DFT results

Formula & Symmetry & Functional & Energy of formation [eV per atom] \\
\hline
BaPdIn$_3$ intermetallic & Cmcm & r2SCAN+rVV10 & -0.62 \\